First-principles data

transition-state theory on rev-vdW-DF2 with r2SCAN+rVV10's prefactor gives an isolated Ge adatom on single-layer WS<sub>2</sub> (remark: the same calculation in r2SCAN+rVV10 missed its lab check on barriers) a surface-diffusion hop rate per path, lowest-barrier direction, 25 °C of 1.6e+06 s⁻¹, a surface-diffusion hop rate per path, lowest-barrier direction, 100 °C of 2.3e+07 s⁻¹, a surface-diffusion hop rate per path, lowest-barrier direction, 250 °C of 4.6e+08 s⁻¹ and a surface-diffusion hop rate per path, lowest-barrier direction, 400 °C of 2.4e+09 s⁻¹.
transition-state theory on PBEsol with r2SCAN+rVV10's prefactor gives a single Cr adatom on the Ir(100) surface (remark: the same calculation in r2SCAN+rVV10 missed its lab check on barriers; functionals disagree on its spin) a surface-diffusion hop rate per path, lowest-barrier direction, 25 °C of 0.0047 s⁻¹, a surface-diffusion hop rate per path, lowest-barrier direction, 100 °C of 4.8 s⁻¹, a surface-diffusion hop rate per path, lowest-barrier direction, 250 °C of 13000 s⁻¹ and a surface-diffusion hop rate per path, lowest-barrier direction, 400 °C of 1e+06 s⁻¹.
transition-state theory on PBEsol with r2SCAN+rVV10's prefactor predicts that a lone Ga adatom on pristine Si(100) (asymmetric dimers, p(2×2) periodicity) (remark: the same calculation in r2SCAN+rVV10 missed its lab check on barriers; the search for paths was incomplete; a saddle lies slightly off the traced path) has a surface-diffusion hop rate per path, lowest-barrier direction, 25 °C of 220000 s⁻¹, a surface-diffusion hop rate per path, lowest-barrier direction, 100 °C of 6.5e+06 s⁻¹ and a surface-diffusion hop rate per path, lowest-barrier direction, 250 °C of 3e+08 s⁻¹.
transition-state theory on RPBE with r2SCAN+rVV10's prefactor gives a single Os adatom on the Ag(111) surface (remark: the same calculation in r2SCAN+rVV10 missed its lab check on barriers; only a scale, as the barrier is under 3 kT) a surface-diffusion hop rate per path, lowest-barrier direction, 25 °C of 3.9e+11 s⁻¹, a surface-diffusion hop rate per path, lowest-barrier direction, 100 °C of 5e+11 s⁻¹, a surface-diffusion hop rate per path, lowest-barrier direction, 250 °C of 6.7e+11 s⁻¹ and a surface-diffusion hop rate per path, lowest-barrier direction, 400 °C of 7.9e+11 s⁻¹.
transition-state theory on RPBE with r2SCAN+rVV10's prefactor predicts that a single Cl adatom on the Au(100) surface (remark: the same calculation in r2SCAN+rVV10 missed its lab check on barriers; only a scale, as the barrier is under 3 kT) has a surface-diffusion hop rate per path, lowest-barrier direction, 400 °C of 2.1e+11 s⁻¹.
transition-state theory on RPBE with r2SCAN+rVV10's prefactor gives a lone Ti atom adsorbed on Ru(0001) with both in-plane lattice constants expanded by 3% (remark: not checked against measurements) a surface-diffusion hop rate per path, lowest-barrier direction, 25 °C of 6.2e+06 s⁻¹, a surface-diffusion hop rate per path, lowest-barrier direction, 100 °C of 9.6e+07 s⁻¹, a surface-diffusion hop rate per path, lowest-barrier direction, 250 °C of 2.2e+09 s⁻¹ and a surface-diffusion hop rate per path, lowest-barrier direction, 400 °C of 1.2e+10 s⁻¹.
transition-state theory on r2SCAN+rVV10 gives an isolated Co adatom on Mo(110) whose top layer contains Cu at a fraction of 1/4 (remark: not checked against measurements; functionals disagree on its spin; the added element's arrangement is assumed; the prefactor is assumed, and may be tenfold off) a surface-diffusion hop rate per path, lowest-barrier direction, 25 °C of 2600 s⁻¹, a surface-diffusion hop rate per path, lowest-barrier direction, 100 °C of 250000 s⁻¹, a surface-diffusion hop rate per path, lowest-barrier direction, 250 °C of 4.9e+07 s⁻¹ and a surface-diffusion hop rate per path, lowest-barrier direction, 400 °C of 9.8e+08 s⁻¹.
transition-state theory on RPBE with PBEsol's prefactor gives a single O adatom on the Rh(111) surface (remark: the same calculation in r2SCAN+rVV10 missed its lab check on barriers) a surface-diffusion hop rate per path, lowest-barrier direction, 25 °C of 370000 s⁻¹, a surface-diffusion hop rate per path, lowest-barrier direction, 100 °C of 1.1e+07 s⁻¹, a surface-diffusion hop rate per path, lowest-barrier direction, 250 °C of 5.4e+08 s⁻¹ and a surface-diffusion hop rate per path, lowest-barrier direction, 400 °C of 4.7e+09 s⁻¹.
transition-state theory on PBEsol with r2SCAN+rVV10's prefactor predicts that a single aluminum adatom on Al(111) under a 3% biaxial tensile strain (remark: not checked against measurements; only a scale, as the barrier is under 3 kT) has a surface-diffusion hop rate per path, lowest-barrier direction, 25 °C of 6.3e+11 s⁻¹, a surface-diffusion hop rate per path, lowest-barrier direction, 100 °C of 9.1e+11 s⁻¹, a surface-diffusion hop rate per path, lowest-barrier direction, 250 °C of 1.4e+12 s⁻¹ and a surface-diffusion hop rate per path, lowest-barrier direction, 400 °C of 1.8e+12 s⁻¹.